Crystal & Space group & Method & Remark & Bulk modulus B_0 [GPa] \\
\hline
WRu8 & I4/mmm & MACE-MPA-0 (machine-learned potential) & - & 330 \\
Nb-W compound Nb5W4 & I4/mmm & MACE-MPA-0 (machine-learned potential) & - & 253 \\
cobalt cyanamide & P6_3/mmc & PET-OMat-S (machine-learned potential) & - & 156 \\
Co-Cu-Al compound CoCu2Al3 & P4/mmm & SevenNet-0 (machine-learned potential) & doubtful: it relaxed to a cell whose proportions differ from the given one's by over 8% & 120 \\